Calculated properties

r²SCAN+rVV10 predicts that the (001) La6SbP2Se3 surface (#12) (Sb termination above La) has an electron work function of 4.5 eV.
r2SCAN meta-GGA gives the (100) Sc7Ga3N2 surface (#65) (Sc7Ga3N2 termination above Sc7Ga3N2) an electron work function of 3.2 eV.
r2SCAN meta-GGA gives the (010) surface of EuNiSi2 (Cmcm) (ending in half a plane of Eu over Ni) an electron work function of 2.1 eV.
r2SCAN meta-GGA gives the (0001) Zr3O surface (#182) (half a layer of O termination above 3 Zr) an electron work function of 4.1 eV.
r2SCAN meta-GGA gives the (100) facet of damiaoite (PtIn2) (half a layer of Pt termination above 2 In) an electron work function of 4.5 eV.
r2SCAN meta-GGA gives the (101) La3Cu2Sn2 surface (#71) (La termination above Sn) an electron work function of 2.8 eV.
r2SCAN meta-GGA gives the (100) PrCo2In surface (#51) (half a layer of Co termination above PrCoIn) an electron work function of 3.6 eV.
r2SCAN meta-GGA predicts that the (110) tricobalt boride surface (#62) (CoB termination above 4 Co) has an electron work function of 5.0 eV.
r²SCAN+rVV10 gives the (001) BaAg2BiP surface (#129) (half a layer of Bi termination above Ag) an electron work function of 4.0 eV.
r2SCAN meta-GGA predicts that the (211) surface of Ta2Co (I4/mcm) (ending in Co over Ta) has an electron work function of 4.4 eV.
r2SCAN meta-GGA gives the (001) LaY5S6 surface (#12) (3 S termination above 3 Y) an electron work function of 5.3 eV.
r2SCAN meta-GGA predicts that the (101) Fe2AuAl3 surface (#123) (Fe termination above Fe) has an electron work function of 4.4 eV.